Simulation summary

[r2SCAN meta-GGA] Nb2TaC3 in P2/m: average of the 6 shortest interatomic distances from the C site = 2.238 Å